formula  space group  case  functional  remark  result
Ag1 Al1 P2 S6  Pbca, orthorhombic  -  r2SCAN with the gap of HSE06, with independent particles  -  max. principal optical refractive index extrapolated to zero photon energy 2.42; single-oscillator energy E$_{0}$ 6.6 eV
Si5 V6  Ibam, orthorhombic  -  DFT-r2SCAN  -  maximum local moment m$_{max}$ 0.90 Bohr magnetons; saturation magnetisation μ_0M_s 0.11 T; absolute value of the spin polarization at E$_{F}$ 17 %; energy of the lowest non-ferromagnetic order relative to the ferromagnetic state 10 meV per magnetic atom
ZrTi5C3  C2/m  -  linear response in r2SCAN  -  electron-phonon coupling constant λ 0.37
CsIn(TeO3)BrCl  P21/c  -  DFT-HSE06  -  calculated VBM–CBM gap 4.3 eV
Ge1 Ho1 Ru1  Pnma, orthorhombic  -  DFT-r2SCAN  -  D$_{calc}$ 10.23 g/cm3; energy relative to competing phases 48 meV atom⁻¹; electronic density of states at the Fermi level N(E$_{F}$) 0.75 per eV per atom
B1 Ca1 Pd3  Pm$\bar{3}$m, cubic  -  DFT-r2SCAN  -  formation energy from the elements -0.6 eV/atom
B1 Cu1 S2  R3c, rhombohedral  (10$\bar{1}$1) face  DFT-r2SCAN  may be polar  surface energy γ 0.2 J/m²
La2 Mo2 O12 Tl1 V1  P$\bar{1}$, triclinic  -  DFT-r2SCAN  -  shear modulus 24 GPa; Young's modulus (Y) 64 GPa